When the (10-1) facet of Ca3Ge2As4 (No. 14) (outermost layer Ge, subsurface Ge and CaAs2) is calculated with DFT (r2SCAN), the outward shift δz of outer Ge atoms with respect to mid-slab is -0.64 Å.